Calculated properties

r²SCAN run on a-InGaZnO4 (low density, 5.53 g/cc), O atom (bonded to 3 In and 1 Zn; 3.86 Å from the defect) at an O vacancy holding one H (charge +1; as H on metal; the missing O was bonded to 4 In; nearest metals In at 2.2 Å, In at 2.3 Å, In at 2.5 Å, In at 2.5 Å and Ga at 3.5 Å) (remark: such values missed their lab check; a learned potential made the glass) finished: C_Q (e²qQ/h) of ¹⁷O = 0.86 MHz, electric-field-gradient (EFG) asymmetry η = 0.47
LAK on r2SCAN geometries run on amorphous Ga2O3, O atom (bonded to 3 Ga; 2.71 Å from the defect) at an O vacancy holding one H (charge -1; as H on metal; the missing O was bonded to 3 Ga; nearest metals Ga at 1.7 Å, Ga at 1.8 Å, Ga at 2.5 Å, Ga at 3.0 Å and Ga at 3.7 Å) (remark: such values missed their lab check; a learned potential made the glass; metals trap two of the electrons, and in HSE06 such forms are almost never as stable as charge +1) finished: C_Q (e²qQ/h) of ¹⁷O = 5.26 MHz
HSE06 on r2SCAN geometries run on amorphous In-Ga-Zn oxide (In:Ga:Zn = 5:1:3), O atom (bonded to 2 In and 2 Zn; 3.75 Å from the defect) at an O vacancy (charge 0; the missing O was bonded to 2 In, 1 Ga and 1 Zn; nearest metals In at 1.6 Å, In at 2.0 Å, Zn at 2.5 Å, Ga at 2.8 Å and Zn at 3.6 Å) (remark: such values missed their lab check; a learned potential made the glass) finished: C_Q (e²qQ/h) of ¹⁷O = -2.41 MHz